Calculated properties

1. BiSnTe₃ (space group #11): rSCAN DOS near EF (about ±0.4 eV) 0.426 states/eV per atom
2. Ga₂Ag₃Cu₃Ca₄ (space group #166), 1 + 1 superlattice: DFT (r2SCAN) DOS near EF (about ±0.4 eV) 0.471 states/eV per atom
3. PtPdB (space group #31), 1 + 1 superlattice: N12-SX DOS near EF (about ±0.4 eV) 0.199 states/eV per atom
4. CuBa₂O₃ (space group #71): hybrid DFT (HSE06) DOS near EF (about ±0.4 eV) 0.090 states/eV per atom
5. WVBC (space group #25), 2 + 2 superlattice: DFT (LDA) DOS near EF (about ±0.4 eV) 0.504 states/eV per atom
6. TiMoSe2Te2 (space group P3m1): r²SCAN+rVV10 DOS near EF (about ±0.4 eV) 0.403 states/eV per atom
7. Sn₂CdCa₄ (space group #166): r²SCAN+rVV10 DOS near EF (about ±0.4 eV) 0.222 states/eV per atom
8. alpha-ThSi2-type CaSi₂: hybrid DFT (HSE06) DOS near EF (about ±0.4 eV) 0.231 states/eV per atom